Calculated properties

| Crystal | Space group | Case | Method | Remark | Result |
|---|---|---|---|---|---|
| HfZrO4 | Pc | Ta on Hf's site next to interstitial H, net spin 0 μB at charge +2 and 1 μB at charge +1 | r2SCAN | one charge is never the lowest (negative U); the pair isn't bound at some charges; such values missed their lab check | Franck–Condon shift dFC in charge state +2, from the geometry of charge state +1 0.82 eV; SHR in charge state +2, from the geometry of charge state +1 15; ħω_eff, charge state q = +2, along the +2/+1 configuration coordinate 45 meV; ħω_eff, charge state q = +1, along the +2/+1 configuration coordinate 41 meV |
| α-Al₂O₃ | - | tantalum substitutional on aluminum (Ta(Al)), N↑ − N↓ equivalent to 3 μB at q = -1 and 2 μB at q = -2 | r2SCAN | from an extrapolated curve; such values missed their lab check | Franck–Condon shift dFC in charge state -2, from the geometry of charge state -1 2.78 eV |
| 4H-SiC | P63mc | Mg on Si's site next to Si on C's site, on the quasi-cubic site of C and the quasi-cubic site of Si, net spin 1 μB at charge +1 and 0 μB at charge 0, in a metastable form at charge +1 | HSE06 | one charge is never the lowest (negative U); such values missed their lab check | Franck–Condon shift dFC in charge state +1, from the geometry of charge state 0 0.26 eV; SHR in charge state +1, from the geometry of charge state 0 10; ħω_eff, charge state q = +1, along the +1/0 configuration coordinate 18 meV; Franck–Condon shift dFC in charge state 0, from the geometry of charge state +1 0.51 eV; SHR in charge state 0, from the geometry of charge state +1 16; ħω_eff, charge state q = 0, along the +1/0 configuration coordinate 27 meV |
| zinc-blende Si₀.₅Ge₀.₅ | - | copper interstitial (Cuᵢ), atomically ordered alloy, net magnetization 0 μB/cell (q = +1), 1 μB/cell (q = 0) | HISS | such values missed their lab check | Franck–Condon shift dFC in charge state +1, from the geometry of charge state 0 0.02 eV; SHR in charge state +1, from the geometry of charge state 0 0.50; ħω_eff, charge state q = +1, along the +1/0 configuration coordinate 32 meV; Franck–Condon shift dFC in charge state 0, from the geometry of charge state +1 0.01 eV; SHR in charge state 0, from the geometry of charge state +1 0.48; ħω_eff, charge state q = 0, along the +1/0 configuration coordinate 31 meV |
| monoclinic HfO₂ | - | oxygen vacancy complexed with a hydrogen interstitial (V(O)–Hᵢ), on O bonded to 3 Hf at 2.08 Å on average, magnetization 0 μB per cell at charge +1 and 1 μB per cell at charge 0 | r2SCAN | one charge is never the lowest (negative U); from an extrapolated curve; such values missed their lab check | Franck–Condon shift dFC in charge state 0, from the geometry of charge state +1 0.66 eV; SHR in charge state 0, from the geometry of charge state +1 17 |
| diamond cubic Si | Fd3̄m | substitutional platinum complexed with a fluorine interstitial (Pt(Si)–Fᵢ), spin-polarized, total moment 1 μB at charge state 0 and 0 μB at charge state -1, not the lowest-energy structure but a metastable one at charge state 0 | DD-r²SCAN | such values missed their lab check | Franck–Condon shift dFC in charge state 0, from the geometry of charge state -1 0.12 eV; SHR in charge state 0, from the geometry of charge state -1 6.8; ħω_eff, charge state q = 0, along the 0/-1 configuration coordinate 17 meV; Franck–Condon shift dFC in charge state -1, from the geometry of charge state 0 0.13 eV; SHR in charge state -1, from the geometry of charge state 0 7.4; ħω_eff, charge state q = -1, along the 0/-1 configuration coordinate 18 meV |
| bixbyite In2O3 | Ia-3 | Se on O's site, net spin 1 μB at charge +3 and 0 μB at charge +2, in a metastable form at charge +3 | HISS | it has rearranged away from the named sites; one charge is never the lowest (negative U); such values missed their lab check | Franck–Condon shift dFC in charge state +3, from the geometry of charge state +2 0.79 eV; SHR in charge state +3, from the geometry of charge state +2 27; ħω_eff, charge state q = +3, along the +3/+2 configuration coordinate 24 meV; Franck–Condon shift dFC in charge state +2, from the geometry of charge state +3 0.96 eV; SHR in charge state +2, from the geometry of charge state +3 30; ħω_eff, charge state q = +2, along the +3/+2 configuration coordinate 27 meV |
| wurtzite GaN | P6₃mc | aluminum substitutional on gallium complexed with a hydrogen interstitial (Al(Ga)–Hᵢ), N↑ − N↓ equivalent to 1 μB at q = 0 and 0 μB at q = -1 | r2SCAN | one charge is never the lowest (negative U); the pair isn't bound at some charges; such values missed their lab check | Franck–Condon shift dFC in charge state 0, from the geometry of charge state -1 0.81 eV; SHR in charge state 0, from the geometry of charge state -1 19; ħω_eff, charge state q = 0, along the 0/-1 configuration coordinate 39 meV; Franck–Condon shift dFC in charge state -1, from the geometry of charge state 0 0.99 eV; SHR in charge state -1, from the geometry of charge state 0 20; ħω_eff, charge state q = -1, along the 0/-1 configuration coordinate 46 meV |
| monoclinic ZrO2 | P21/c | Fe on Zr's site, net spin 5 μB at charge -1 and 4 μB at charge -2 | DD-r²SCAN | such values missed their lab check | Franck–Condon shift dFC in charge state -1, from the geometry of charge state -2 0.97 eV; SHR in charge state -1, from the geometry of charge state -2 17; ħω_eff, charge state q = -1, along the -1/-2 configuration coordinate 52 meV; Franck–Condon shift dFC in charge state -2, from the geometry of charge state -1 0.98 eV; SHR in charge state -2, from the geometry of charge state -1 18; ħω_eff, charge state q = -2, along the -1/-2 configuration coordinate 49 meV |
| MgO | Fm-3m | Re on Mg's site, net spin 2 μB at charge +3 and 3 μB at charge +2 | r2SCAN | such values missed their lab check | Franck–Condon shift dFC in charge state +3, from the geometry of charge state +2 1.05 eV; SHR in charge state +3, from the geometry of charge state +2 13; ħω_eff, charge state q = +3, along the +3/+2 configuration coordinate 77 meV; Franck–Condon shift dFC in charge state +2, from the geometry of charge state +3 1.14 eV; SHR in charge state +2, from the geometry of charge state +3 14; ħω_eff, charge state q = +2, along the +3/+2 configuration coordinate 76 meV |
| alpha-Bi₂Se₃ | - | phosphorus interstitial (Pᵢ) | r²SCAN+rVV10 with HSE06 band edges | a lower state may be missing; an unsure finite-size correction; unreliable, as a larger cell changes the relaxation energy greatly; this method missed its lab check on levels | structural relaxation energy after a defect of charge +5 captures an electron 0.24 eV; average vibrational quantum for electron capture by a centre of charge +5 19 meV |
| wurtzite AlN | - | potassium substitutional on aluminum (K(Al)), N↑ − N↓ equivalent to 0 μB at q = 0 and 1 μB at q = -1 | r2SCAN | the spin is unsure; may be a broken-symmetry spin state; such values missed their lab check | Franck–Condon shift dFC in charge state 0, from the geometry of charge state -1 0.52 eV; SHR in charge state 0, from the geometry of charge state -1 11; ħω_eff, charge state q = 0, along the 0/-1 configuration coordinate 36 meV; Franck–Condon shift dFC in charge state -1, from the geometry of charge state 0 0.56 eV; SHR in charge state -1, from the geometry of charge state 0 11; ħω_eff, charge state q = -1, along the 0/-1 configuration coordinate 38 meV |
| GaInO₄Zn | P2/m | tungsten substitutional on indium complexed with an oxygen self-interstitial (W(In)–Oᵢ), cation-ordered model, 6-fold O-coordinated In site, mean neighbour distance 2.19 Å, spin moment 1 μB at charge +2 and 0 μB at charge +1, higher-energy local minimum at charge +1 | r2SCAN | one charge is never the lowest (negative U); from an extrapolated curve; such values missed their lab check | Franck–Condon shift dFC in charge state +2, from the geometry of charge state +1 1.09 eV; SHR in charge state +2, from the geometry of charge state +1 46 |
| A-type La₂O₃ | - | carbon substitutional on oxygen (C(O)), spin-polarized, total moment 1 μB at charge state +1 and 2 μB at charge state 0, not the lowest-energy structure but a metastable one at charge state 0 | HISS | one charge is never the lowest (negative U); from an extrapolated curve; such values missed their lab check | Franck–Condon shift dFC in charge state 0, from the geometry of charge state +1 1.20 eV; SHR in charge state 0, from the geometry of charge state +1 48 |
| alpha-quartz O₂Si | - | aluminum substitutional on silicon complexed with a germanium substitutional on silicon (Al(Si)–Ge(Si)), spin-polarized, total moment 2 μB at charge state +1 and 1 μB at charge state 0, not the lowest-energy structure but a metastable one at charge state +1 | r2SCAN | the pair isn't bound at some charges; one charge would lose its carrier to a band; depends on the cell's size; from an extrapolated curve; such values missed their lab check | Franck–Condon shift dFC in charge state +1, from the geometry of charge state 0 0.37 eV; SHR in charge state +1, from the geometry of charge state 0 4.3 |
| hafnon (HfO₄Si) | - | silicon on the hafnium site (Si(Hf)), N↑ − N↓ equivalent to 0 μB at q = 0 and 1 μB at q = -1 | HISS | such values missed their lab check | Franck–Condon shift dFC in charge state 0, from the geometry of charge state -1 2.52 eV; SHR in charge state 0, from the geometry of charge state -1 53; ħω_eff, charge state q = 0, along the 0/-1 configuration coordinate 44 meV; Franck–Condon shift dFC in charge state -1, from the geometry of charge state 0 2.21 eV; SHR in charge state -1, from the geometry of charge state 0 86; ħω_eff, charge state q = -1, along the 0/-1 configuration coordinate 23 meV |